Calculated properties

* CdSiN2 (Pna21), (110) surface: r2SCAN+rVV10 (remark: may be polar) specific surface energy 2.16 J/m²
* (001) monoclinic Sc₅O₆ surface (C2/m, No. 12): r2SCAN+rVV10 specific surface energy 1.67 J/m²
* (011) orthorhombic ReHf₃ surface (Immm, No. 71): GGA-PBEsol specific surface energy 2.13 J/m²
* AlCl3 (C2/m), (111) surface: r2SCAN+rVV10 specific surface energy 0.21 J/m²
* (101) monoclinic ZnHg₂S₃ surface (Cc, No. 9): r2SCAN+rVV10 specific surface energy 0.46 J/m²
* (20-1) monoclinic Sr₂O₂F₂ surface (C2/m, No. 12): r²SCAN specific surface energy 0.30 J/m²
* (11-20) rhombohedral WMn₃O₆ surface (R-3, No. 148): r2SCAN+U (remark: may be polar) specific surface energy 1.19 J/m²
* (102) tetragonal CuBS₂ surface (I-42d, No. 122): r²SCAN specific surface energy 0.46 J/m²
* CaAl2Ge2 (P-3m1), (20-21) surface: r²SCAN specific surface energy 0.84 J/m²
* (102) chalcopyrite AIS surface: r²SCAN specific surface energy 0.49 J/m²
* (010) triclinic Ta₈ZnMg₁₅N₂₄ surface (P1, No. 1): r²SCAN specific surface energy 1.30 J/m²
* (101) tetragonal InPdSb surface (P4₂/mmc, No. 131): r²SCAN specific surface energy 0.58 J/m²
* (110) monoclinic Au₄Ca₅ surface (P2₁/c, No. 14): r²SCAN specific surface energy 0.72 J/m²
* (001) monoclinic VBa₂O₄ surface (P2₁/c, No. 14): r2SCAN+U+rVV10 specific surface energy 0.74 J/m²
* (11-1) monoclinic Ga₃Fe₃Mn₂ surface (C2/m, No. 12): r²SCAN specific surface energy 1.41 J/m²
* (107) orthorhombic Rh₄La₃Ge₄ surface (Immm, No. 71): r²SCAN specific surface energy 1.13 J/m²
* (20-21) hexagonal Ga₄Pd₆Y surface (P-6m2, No. 187): r²SCAN specific surface energy 1.31 J/m²
* (010) orthorhombic Ba₄SbCl₅ surface (Pmn2₁, No. 31): r²SCAN specific surface energy 0.27 J/m²
* (111) orthorhombic Ta₃TiSi₂ surface (Fmm2, No. 42): r²SCAN specific surface energy 2.62 J/m²
* (10-11) rhombohedral In₄ZnP₄S surface (R3m, No. 160): r2SCAN+rVV10 specific surface energy 1.01 J/m²
* RbYTe2 (P63/mmc), (10-11) surface: r²SCAN specific surface energy 0.42 J/m²
* (10-10) 4H-barium ruthenate surface: r²SCAN specific surface energy 0.97 J/m²
* (101) monoclinic ZrHf₄C₄ surface (C2/m, No. 12): r²SCAN specific surface energy 2.07 J/m²
* ZnSO4 (I-4), (100) surface: r2SCAN+rVV10 specific surface energy 0.56 J/m²